Q: What does HSE06 give for In substituting for Si in Sc2Co3Si (space group P63/mmc) (1 in 6)?
A: The density of electronic states g(E) within roughly 0.4 eV on either side of the Fermi level is 0.391 states/eV per atom.

Task: estimate the r2SCAN result for Sc2Co2RhSn2 (space group Cm).
Answer: mean Co–neighbor distance (11 nearest neighbors) 2.777 Å

Task: estimate the PBEsol result for the (110) surface of Ca2Ge3O8 (space group C2/m) (10.3 Å film).
Answer: IP 6.43 eV

Q: What does r2SCAN give for ordered Mg$_{0.4}$Cd$_{0.4}$Hg$_{0.2}$S$_{0.2}$Se$_{0.8}$ (space group Pm)?
A: The V/N is 27.2 Å³ per atom.

Q: What does PBEsol give for iron on the iridium site ($\mathrm{Fe_{Ir}}$) in IrAg$_2$Zn$_5$ (space group C2/m) (1 out of 4)?
A: The density of electronic states g(E) within roughly 0.4 eV on either side of the Fermi level is 0.330 states/eV per atom, the spin polarisation near the Fermi level is -10.66 % and the largest single-site spin moment (m$_{max}$) is 1.969 Bohr magnetons.

Q: What does HSE06 give for TiVInC (space group P6$_3$mc)?
A: The density of electronic states g(E) within roughly 0.2 eV on either side of the Fermi level is 0.387 states/eV per atom.

Task: estimate the r2SCAN result for an isolated sheet of SnAt$_2$.
Answer: conduction band minimum below the vacuum level 3.83 eV

Q: What does PBEsol give for LuB$_2$C (space group Pbam)?
A: The density of electronic states g(E) within roughly 0.4 eV on either side of the Fermi level is 0.184 states/eV per atom.

Q: What does PBEsol give for neutral antisite tellurium on the sulfur sublattice ($\mathrm{Te_{S}}$) (site 1 of 2) in ordered PbS$_{0.5}$Se$_{0.375}$Te$_{0.125}$ (space group P-1) (32-atom simulation cell, with respect to the elemental phases)?
A: The formation enthalpy is 0.60 eV.

Q: What does SevenNet-0 (machine-learned potential) give for Ti$_4$Ni$_5$Ag$_3$Al$_4$ (space group P-43m)?
A: The highest phonon frequency at q = 0 for the cell used in the calculation is 309.3 cm^-1 and the ΔE$_{mix}$ vs. Fm-3m TiAg$_2$Al and Fm-3m TiNi$_2$Al is 73.92 meV/atom.

Q: What does PET-OMat-S (machine-learned potential) give for neutral antisite platinum on the palladium sublattice ($\mathrm{Pt_{Pd}}$) in MgPt$_6$Pd (space group Fm-3m) (32-atom simulation cell, with respect to the elemental phases)?
A: The formation enthalpy is 0.03 eV.

Q: What does r2SCAN give for Li substituting for Co (site 1 of 2) in Co3Se4O10Cl2 (space group C2/m) (1 in 6)?
A: The computed energy separation between the highest filled and lowest empty states is 0.000 eV.

Q: What does r2SCAN give for bismuth sulphide (Bi$_2$S$_3$) (space group R-3c)?
A: The computed minimum direct energy gap is 1.611 eV.
In the lab, Bi2S3 (Pnma) shows a smallest direct gap of 1.7 eV (electrodeposited film).

Q: What does r2SCAN+rVV10 give for KCrSeTe (space group R3m)?
A: The electron band mass is 0.40 m₀.

Q: What does HSE12 give for bismuth on the antimony site ($\mathrm{Bi_{Sb}}$) (next to 2 Nb and 8 Ti) in Ti$_8$Nb$_2$CrSb$_5$ (space group C2) (1 out of 10)?
A: The density of electronic states g(E) within roughly 0.4 eV on either side of the Fermi level is 0.478 states/eV per atom.

Q: What does HSE06 give for a (010)-oriented Ti$_3$C surface (space group Immm) (film thickness 12.5 Å)?
A: The computed electronic band gap is 0.00 eV.

Q: What does r2SCAN give for lutetium on the magnesium site ($\mathrm{Lu_{Mg}}$) (2-fold site) in magnesium heptaboride (MgB$_7$) (space group C2/m) (1 out of 8)?
A: The length of lattice vector a is 10.06 Å, the b is 10.49 Å, the c is 5.946 Å, the average bond length at the dopant site (2 nearest neighbors) is 2.428 Å and the volume change per atom is 0.485 %.

Q: What does HSE06 give for CsAlSe$_2$ (space group Ama2)?
A: The V/N is 39.5 Å³ per atom.

Q: What does r2SCAN+D3(BJ) give for a sheet of TiMoReS6 (space group Cm) (1 layer)?
A: The density of electronic states g(E) within roughly 0.2 eV on either side of the Fermi level is 0.180 states/eV per atom.

Task: estimate the r2SCAN+SOC result for a neutral v_Ir center in Mo₅RuIrAl (space group Pmm2) (32-atom cell).
Answer: density of electronic states g(E) within roughly 0.4 eV on either side of the Fermi level 0.710 states/eV per atom

Task: estimate the HSE06 result for a (100)-oriented ordered TiTa$_{0.5}$Nb$_{1.5}$ surface (space group P-1) (film thickness 10.4 Å).
Answer: computed electronic band gap 0.00 eV

Q: What does DD-r2SCANH give for HfPt$_3$S$_8$ (space group C2/m)?
A: The computed largest energy gap near the Fermi level is 1.401 eV and the computed energy separation between the highest filled and lowest empty states is 1.401 eV.

Q: What does HISS give for a (110)-oriented Sr$_2$ZnPAs surface (space group Cmc2$_1$) (film thickness 8.2 Å)?
A: The IP is 3.46 eV.

Q: What does SCAN give for Nb substituting for Sn in ilmenite CdSnO3 (space group R-3) (1 in 8)?
A: The computed largest energy gap near the Fermi level is 1.818 eV and the computed energy separation between the highest filled and lowest empty states is 0.000 eV.
Measurements on undoped CdSnO3 (ilmenite, R-3) find a band gap of 3.07 eV.

Q: What does PBEsol+DMFT give for LiLa$_2$FeO$_6$ (space group R-3) (remark: not the ground state)?
A: The largest persistent d-electron local moment in the paramagnet is 2.836 Bohr magnetons and the maximum short-time (τ = 0) d-shell moment is 3.105 Bohr magnetons.

Task: estimate the PBEsol+D3 result for mercury on the aluminum site ($\mathrm{Hg_{Al}}$) in B8 aluminum monophosphide (1 out of 18).
Answer: density of electronic states g(E) within roughly 0.4 eV on either side of the Fermi level 0.238 states/eV per atom

Task: estimate the r2SCAN result for silver on the zinc site ($\mathrm{Ag_{Zn}}$) in Ba$_3$Au$_2$Zn$_2$P$_4$ (space group P-3m1) (1 out of 8).
Answer: density of electronic states g(E) within roughly 0.4 eV on either side of the Fermi level 0.083 states/eV per atom

Task: estimate the PET-OMAD-S (machine-learned potential) result for Hf2NbC3 (space group I4/mmm).
Answer: B$_0$ 247 GPa

Q: What does HSE06 give for ordered Sr$_{0.5}$Ca$_{1.5}$GeO$_4$ (space group Amm2)?
A: The mass density is 4.753 g/cc, the mean NN distance is 2.007 Å, the length of lattice vector a is 5.319 Å, the b is 5.318 Å, the c is 11.89 Å and the mean Ca–neighbor distance (9 nearest neighbors) is 2.570 Å.

Q: What does HISS give for Hf$_4$IrZn$_3$ (space group Pmmm)?
A: The density of electronic states g(E) within roughly 0.4 eV on either side of the Fermi level is 0.380 states/eV per atom.

Q: What does r2SCAN give for germanium on the arsenic site ($\mathrm{Ge_{As}}$) in In$_4$NPAs$_2$ (space group P-42m) (1 out of 8)?
A: The substitutional energy is 1.44 eV.

Q: What does LDA give for yttrium on the zirconium site ($\mathrm{Y_{Zr}}$) (site 1 of 2) in ordered Hf$_{0.25}$Zr$_{0.75}$O$_2$ (space group P-4m2) (16.7% Y-doped) (remark: doubtful: the moment doesn't fit the electron count, so bands are partly filled on this k-mesh)?
A: The total magnetization of the cell is 0.850 Bohr magnetons and the largest single-site spin moment (m$_{max}$) is 0.059 Bohr magnetons.